Simulation summary

HISS gives a stack of pseudomorphic Ge on Si0.25Ge0.75(001) (interface no. 2) (remark: not checked against measurements) a conduction band offset (CBM of Si0.25Ge0.75 less that of Ge) of -0.05 eV.

r²SCAN gives a stack of pseudomorphic Si0.75Ge0.25 on Si(001) (interface no. 2) (remark: not checked against measurements) a conduction band offset (CBM of Si less that of Si0.75Ge0.25) of -0.05 eV.